Compound & System & Functional & Remark & Result \\
\hline
bare Ni(111) surface & ordered monolayer of the carboxylic acid C13H10O2 (R-COOH → RCOO* + ½ H2, R = biphenyl-4-yl) & r2SCAN+rVV10 on rev-vdW-DF2 geometries & this kind of calculation missed its lab check & grafting density σ with minimum energy per molecule (σ = 3.21, 3.85 or 4.81) 4.81 molecules/nm² \\
hydroxylated α-Al$_{2}$O$_{3}$(0001) surface with 15.3 bridging OH groups per nm² & ordered monolayer of the aminosilane C10H12F5NSi (O-H* + R-SiMe2(NMe2) → O-SiMe2R* + HNMe2, R = pentafluorophenyl) & r2SCAN+rVV10 on rev-vdW-DF2 geometries & this kind of calculation missed its lab check; at one density or more, includes a rearrangement of the surface & grafting density σ with minimum energy per molecule (σ = 2.04, 2.56 or 3.41) 2.04 molecules/nm² \\
bare Ta(110) surface & ordered monolayer of the carboxylic acid C7H5F9O2 (R-COOH → RCOO* + ½ H2, R = 1H,1H,2H,2H-perfluorohexyl) & BEEF-vdW on rev-vdW-DF2 geometries & this kind of calculation missed its lab check; at one density or more, a carboxylate has bent over, and binds through its carbon too & grafting density σ with minimum energy per molecule (σ = 2.61, 3.26 or 3.72) 3.26 molecules/nm² \\
bare Ir(111) surface & ordered monolayer of the carboxylic acid C8H8O2 (R-COOH → RCOO* + ½ H2, R = benzyl) & rev-vdW-DF2 & this kind of calculation missed its lab check & grafting density σ with minimum energy per molecule (σ = 3.93, 4.49 or 5.24) 3.93 molecules/nm² \\
bare (101) surface of anatase TiO$_{2}$ & ordered monolayer of the thiol C6HF5S (R-SH → RS* + H*, R = pentafluorophenyl, H* on a surface anion) & optB88-vdW on rev-vdW-DF2 geometries & this kind of calculation missed its lab check & grafting density σ with minimum energy per molecule (σ = 2.07, 2.58 or 3.45) 2.58 molecules/nm² \\
bare (10-10)-oriented GaN surface & ordered monolayer of the phosphonic acid C12H24F3O3P (R-PO(OH)2 → RPO3H* + H*, R = 12,12,12-trifluorododecyl, H* on a surface anion) & optB88-vdW on rev-vdW-DF2 geometries & this kind of calculation missed its lab check; at one density or more, protons moved, so the layer isn't quite the equation's product & grafting density σ with minimum energy per molecule (σ = 2.43, 3.04 or 4.06) 3.04 molecules/nm² \\
bare Cu(110) surface & ordered monolayer of the thiol C8H18S (R-SH → RS* + ½ H2, R = octyl) & optB88-vdW on rev-vdW-DF2 geometries & this kind of calculation missed its lab check; without the metal adatoms that real thiolates bind & grafting density σ with minimum energy per molecule (σ = 3.72, 4.46 or 5.58) 5.58 molecules/nm² \\
bare tetragonal SrTiO3(001), SrO-ended & ordered monolayer of the alcohol C18H38O (R-OH → RO* + H*, R = octadecyl, H* on a surface anion) & optB88-vdW on rev-vdW-DF2 geometries & this kind of calculation missed its lab check & surface coverage giving the lowest energy per molecule, out of 3.3 and 4.95 3.30 molecules/nm² \\
bare monoclinic ZrO2(001) & ordered monolayer of the sulfonic acid C18H38O3S (R-SO3H → RSO3* + H*, R = octadecyl, H* on a surface anion) & BEEF-vdW on rev-vdW-DF2 geometries & this kind of calculation missed its lab check; at one density or more, includes a rearrangement of the surface & surface coverage giving the lowest energy per molecule, out of 2.48 and 3.73 2.48 molecules/nm² \\
bare Al(111) surface & ordered monolayer of the thiol C11H24S (R-SH → RS* + ½ H2, R = undecyl) & r2SCAN+rVV10 on rev-vdW-DF2 geometries & this kind of calculation missed its lab check & grafting density σ with minimum energy per molecule (σ = 3.63, 4.15 or 4.84) 3.63 molecules/nm² \\
bare Rh(111) surface & ordered monolayer of the phosphonic acid C6H7O3P (R-PO(OH)2 → RPO3H* + ½ H2, R = phenyl) & rev-vdW-DF2 & this kind of calculation missed its lab check & grafting density σ with minimum energy per molecule (σ = 3.22, 4.02 or 4.6) 4.02 molecules/nm² \\
bare Ag(111) surface & ordered monolayer of the phosphonic acid C11H25O4P (R-PO(OH)2 → RPO3H* + ½ H2, R = 11-hydroxyundecyl) & BEEF-vdW on rev-vdW-DF2 geometries & this kind of calculation missed its lab check & grafting density σ with minimum energy per molecule (σ = 3.47, 3.97 or 4.63) 3.97 molecules/nm² \\